First-principles data

compound	case	functional	remark	result
loss of one H atom from adsorbed CH3CH2CHC to the Rh(100) surface, leaving CH3CHCHC* and H*	-	rev-vdW-DF2	-	C-H distance in the transition state (breaking bond) 1.38 Å; magnitude of the transition state's imaginary frequency (rigid slab) 498 cm-1; net Bader charge on the adsorbate in the transition state -0.31 e; zero-point correction to the forward barrier -0.14 eV
reaction Ir(cod)(Cp)* + O* → Ir(cyclo[CCHCHCHCH])(cod)* + OH* on Ir(211) precovered with 7.7 O per nm²	1.82 nm² cell, cod: 1,5-cyclooctadiene	rev-vdW-DF2	the barrier may be too low, as DFT didn't follow the whole path	C-H distance in the transition state (breaking bond) 1.47 Å; H-O distance in the transition state (forming bond) 1.23 Å; magnitude of the transition state's imaginary frequency (rigid slab) 1440 cm-1; net Bader charge on the adsorbate in the transition state -0.04 e; zero-point correction to the forward barrier -0.15 eV
the reaction Ru(cymene)(chd)* + O* → Ru(cyclo[C(CH(CH3)2)CHCHC(CH2)CHCH])(chd)* + OH* on Ru(0001) precovered with 7.5 O per nm²	1.59 nm² cell, chd: 1,3-cyclohexadiene, cymene: p-cymene	rev-vdW-DF2	-	C-H distance in the transition state (breaking bond) 1.36 Å; H-O distance in the transition state (forming bond) 1.29 Å; magnitude of the transition state's imaginary frequency (rigid slab) 1478 cm-1; net Bader charge on the adsorbate in the transition state -0.25 e; zero-point correction to the forward barrier -0.16 eV
reaction Mo(CH2CHCH2)Cp(CO)2* + O* → Mo(cyclo[CCHCHCHCH])(CH2CHCH2)(CO)2* + OH* on Mo(321) precovered with 10.8 O per nm²	1.67 nm² cell	rev-vdW-DF2	-	C-H distance in the transition state (breaking bond) 1.48 Å; H-O distance in the transition state (forming bond) 1.21 Å; magnitude of the transition state's imaginary frequency (rigid slab) 1291 cm-1; net Bader charge on the adsorbate in the transition state -0.91 e; zero-point correction to the forward barrier -0.17 eV